At the HSE level, SnHfMoS6 in P3m1 shows a computed VBM–CBM gap of 0.0 eV. According to HSE, SnO in P6_3mc (on the lattice of PbO) has a computed VBM–CBM gap of 2.1 eV. As measured, unstrained SnO (P4/nmm) has a band gap of 0.7 eV (indirect, approximate). At the GGA-PBEsol level, MgV2S4 in Fd-3m shows a computed VBM–CBM gap of 0.0 eV. According to rSCAN, Pd5Si2 in C2/c has a computed VBM–CBM gap of 0.0 eV. According to MN12-SX, MgCd2Te3 in Cc (+0.5% uniaxial strain along [010]) has a computed VBM–CBM gap of 2.1 eV. At the B1WC level, NaCd2InS4 in Fmm2 shows a computed VBM–CBM gap of 2.5 eV. At the GW (G0W0@r²SCAN) level, K4CdCl6 in R-3c shows a computed VBM–CBM gap of 6.9 eV. According to r²SCANh, AgCd2GaSe4 in Cm (-1% biaxial strain in the (010) plane) has a computed VBM–CBM gap of 0.7 eV. Measurements on unstrained AgCd2GaSe4 (phase not stated) find a band gap of 1.7 eV (293 K, approximate value). According to HSE, Ti2GaN MAX phase (+2.25% uniaxial strain along [0001]) has a computed VBM–CBM gap of 0.0 eV. At the vdW-DF3-opt2 level, Zr6PdSe2 in P-62m (at 5 GPa) shows a computed VBM–CBM gap of 0.0 eV. According to r²SCAN+rVV10, Ge2As2Te5 in P-3m1 has a computed VBM–CBM gap of 0.3 eV. According to r²SCAN, HfTiNb2Si8 in P2 has a computed VBM–CBM gap of 0.0 eV.